Calculated properties

r2SCAN+rVV10 run on KLiY2Se4 (Cmcm, #63) finished: theoretical least direct gap = 2.01 eV
DFT-r2SCAN run on K(ClO3)(O2) (Cm, #8) finished: volume = 17.2 Å³ per atom
DFT-r2SCAN run on Tl4SnTeS2 (I4/mcm, #140), no spin finished: volume = 29.1 Å³ per atom
r2SCAN+rVV10 run on Rb5K4I9 (P4/m) finished: density = 3.06 g/cm³, cohesive energy = 2.80 eV/atom